Computed values

Formula, Space group, Case, Functional, Remark, Result
monoclinic SnGeSi4N8, Pm, "(001) biaxial strain, ε = -1%", GFN1-xTB (tight binding), -, "hole mass (harmonic mean over directions) 2.485 m_e; energy relative to the unstrained cell 2.174 meV/atom; mean in-plane stress, positive in tension -2.999 GPa"
trigonal GaAlIn2SSe3, P3m1, +1.6% axial strain along [1-100] at fixed cross-section, PBE+D3(BJ), -, "hole mass (harmonic mean over directions) 0.227 m_e; energy relative to the unstrained cell 1.482 meV/atom; uniaxial stress, positive in tension 1.196 GPa"
Sn2NF, Pmn21, "-3% uniaxial strain along [100], other dimensions held", rev-vdW-DF2, doubtful: the gap is so narrow that the bands may be inverted, hole mass (harmonic mean over directions) 0.418 m_e
ZrTi3O8, Cm, +1.6% biaxial strain in the (100) plane, r2SCAN+D3(BJ)-ATM, doubtful, hole mass (harmonic mean over directions) 6.633 m_e
monoclinic InSc4Y2N7, Cm, -, mBJ, -, hole mass (harmonic mean over directions) 0.716 m_e
Mg2SnSiN4, I-4, +2% biaxial strain in the (001) plane, PBE+D3, -, hole mass (harmonic mean over directions) 1.000 m_e
orthorhombic SnSrS3, Pnma, +4.5% axial strain along [100] at fixed cross-section, DFT-PBE, -, hole mass (harmonic mean over directions) 0.829 m_e
monoclinic SnGeSSe, Pm, "(001) biaxial strain, ε = -2%", DFT-PBEsol, -, hole mass (harmonic mean over directions) 0.364 m_e
MoTeBr, F-43m, -, DFT-PBE, -, hole mass (harmonic mean over directions) 3.607 m_e
YScAl2N4, Cm, -, DFT (LDA), -, hole mass (harmonic mean over directions) 0.502 m_e
rhombohedral ZnK4AsP, R3m, under uniaxial strain of +3% in the [11-20] direction, DFT-PBEsol, doubtful, hole mass (harmonic mean over directions) 2.140 m_e
cubic sodium thioantimonate, I-43m, external pressure of 1 GPa, PBEsol+D3(BJ), -, hole mass (harmonic mean over directions) 0.904 m_e
rhombohedral WSn2SiO8, R3m, external pressure of 1 GPa, DFT-PBEsol, -, hole mass (harmonic mean over directions) 3.015 m_e
rutile HfO2, P42/mnm, +1.6% biaxial strain in the (001) plane, rSCAN, -, hole mass (harmonic mean over directions) 2.059 m_e
monoclinic Zn5HgTe6, Pm, -, DFT-r2SCAN, -, hole mass (harmonic mean over directions) 0.218 m_e
tetragonal V6Na3N11, P4bm, "(100) biaxial strain, ε = +2.4%", DFT-PBEsol, -, "hole mass (harmonic mean over directions) 1.778 m_e; energy relative to the unstrained cell 4.491 meV/atom; mean in-plane stress, positive in tension 2.220 GPa"